We ran Stillinger-Weber (force field) on trigonal Zn3Hg3S4Te2 (P3m1) and found that its volume is 25 Å³ per atom.
We ran GGA-PBEsol on orthorhombic CuInSbSe4 (Imma) (at the lattice parameters of CuInSbS4) and found that its density of states within about 0.4 eV of the Fermi level is 0.260 states/eV per atom.
We ran r²SCAN on AgAl4 (R-3m) (-3.6% uniaxial strain along [1-100]) and found that its volume is 16 Å³ per atom.
We ran DFT-LDA on tetragonal Ir2PbB2 (I4/mmm) and found that its calculated band gap is 0.0 eV.